STeW (P6$_{3}$mc, No. 186) by HSE06@PBE => calculated band gap 0.9 eV